Calculated properties

methylated a-SiO2 slab modeling SiOCH, bearing 2.8 Si-CH3 groups and 1.4 OH groups per nm², RuO4 adsorbed on a full inhibitor layer of HCOOH (bound by HCOOH + OH* → CHO2* + H2O; 1.4 per nm²), 1.45 nm² supercell, gas pressure 10 Pa / transition-state theory on ωB97M-V//r²SCAN+rVV10 (remark: not checked against measurements; one patch of a glass that a learned potential made; the slab may have a lower form; with estimated vibrations) / log₁₀ of the equilibrium fractional surface coverage of the undissociated molecule at 250 °C, reactions excluded -7.0
a-Si3N4 surface bearing 4.3 NH2 groups and 4.3 NH groups per nm², H2 adsorbed on a full inhibitor layer of hexafluoroacetylacetone (enol) (bound by Hhfac + NH2* → C5HO2F6* + NH3; 1.7 per nm²), 1.16 nm² supercell, gas pressure 10 Pa / transition-state theory on HSE06-D3(BJ)//r²SCAN+rVV10 (remark: r2SCAN+rVV10 missed its lab check on layers' densities and losses; one patch of a glass that a learned potential made; the slab has a lower form) / log₁₀ of the equilibrium fractional surface coverage of the undissociated molecule at 250 °C, reactions excluded -7.1
bare tungsten(110), Mo(CO)6 adsorbed on a full inhibitor layer of (dimethylamino)trimethylsilane (bound by SiMe3(NMe2) → SiC5H14N* + ½ H2; 2.0 per nm²), less one molecule per cell,, 1.48 nm² supercell, gas pressure 10 Pa / transition-state theory on optB88-vdW//r²SCAN+rVV10 (remark: not checked against measurements; with estimated vibrations) / log₁₀ of the equilibrium fractional surface coverage of the undissociated molecule at 250 °C, reactions excluded -7.5